{"formula": "amorphous HfO2 film surface with an areal OH density of 6.7/nm²", "case": "trimethylindium adsorbed on a full inhibitor layer of butanethiol (bound by BuSH + OH* → C4H9S* + H2O; 3.3 per nm²), lateral cell area: 1.19 nm²", "xc": "transition-state theory on optB88-vdW//r2SCAN+rVV10", "remark": "not checked against measurements; one patch of a glass that a learned potential made; with estimated vibrations", "Arrhenius activation energy for molecular desorption (250 °C) [eV]": 0.96, "log10 of the molecular desorption rate constant in s⁻¹ at 150 °C": 7.6, "log10 of the molecular desorption rate constant in s⁻¹ at 250 °C": 9.8, "log10 of the molecular desorption rate constant in s⁻¹ at 350 °C": 11.2}
{"formula": "clean W(110)", "case": "bis(cyclopentadienyl)dimethylhafnium adsorbed on a full inhibitor layer of aniline (bound by aniline → C6H6N* + ½ H2; 2.7 per nm²), lateral cell area: 1.48 nm²", "xc": "transition-state theory on rev-vdW-DF2//r2SCAN+rVV10", "remark": "not checked against measurements; its electronic state is in doubt; with estimated vibrations", "Arrhenius activation energy for molecular desorption (250 °C) [eV]": 0.61, "log10 of the molecular desorption rate constant in s⁻¹ at 150 °C": 10.5, "log10 of the molecular desorption rate constant in s⁻¹ at 250 °C": 11.9, "log10 of the molecular desorption rate constant in s⁻¹ at 350 °C": 12.8}
{"formula": "a-SiO2 with 4.1 F/nm²", "case": "tetrakis(ethylmethylamido)hafnium adsorbed, lateral cell area: 1.45 nm²", "xc": "transition-state theory on optB88-vdW//r2SCAN+rVV10", "remark": "not checked against measurements; one patch of a glass that a learned potential made; the slab has a lower form", "Arrhenius activation energy for molecular desorption (250 °C) [eV]": 1.36, "log10 of the molecular desorption rate constant in s⁻¹ at 150 °C": 5.4, "log10 of the molecular desorption rate constant in s⁻¹ at 250 °C": 8.5, "log10 of the molecular desorption rate constant in s⁻¹ at 350 °C": 10.6, "log10 of the molecular desorption rate constant in s⁻¹ at 450 °C": 12.1}